DFT results

crystal; symmetry; case; method; remark; result
GeSb2Te4; R-3m; (10-11) surface, 11.0 Å film; r2SCAN; -; work function 4.91 eV
niobium tungsten sulfide (NbWS4); Pm; -; r2SCAN; -; density of states within about 0.2 eV of the Fermi level 0.405 states/eV per atom
niobium vanadium oxide (NbVO5); Cm; (010) face, 5.6 Å film; RPBE; doubtful: it includes the strain energy of another functional's geometry; surface energy 0.34 J/m²
sudovikovite (platinum(IV) selenide); -; Li_i^× center, under +2.4% of biaxial strain in the (0001) plane, 27-atom cell, Se-rich; optB88-vdW; doubtful: it includes the strain energy of another functional's geometry; formation energy -0.87 eV